DFT results

Task: estimate the RPBE//rev-vdW-DF2 result for AlF* + * → Al* + F* on Ru(0001), with * a surface site (remark: this method puts whole depositions too far uphill).
Answer: reaction energy (each species adsorbed separately) 1.92 eV

Q: What does ωB97X-D3(BJ) give for gaseous Rh(CH3C(O)CHC(CH2)O)(cod) (cod: 1,5-cyclooctadiene)?
A: The dipole moment is 0.85 D.

Task: estimate the RPBE on r2SCAN geometries result for dissolved Sn in TiAl<sub>3</sub> [I4/mmm] (chemical potentials bounded by the elemental phases or spontaneous vacancy formation, competing compounds not considered) (remark: the same calculation in r2SCAN missed its lab check; this route is in doubt).
Answer: equilibrium activation energy of diffusion by Al vacancies, from its most stable site (Ti-rich) 2.36 eV and equilibrium activation energy of diffusion by Al vacancies, from its most stable site (Al-rich) 2.88 eV

Task: estimate the optB88-vdW//r2SCAN+rVV10 result for butanethiol adsorbed on clean (110) surface of tantalum (1.23 nm² supercell) (remark: not checked against measurements).
Answer: molecular adsorption energy (negative if bound) -1.77 eV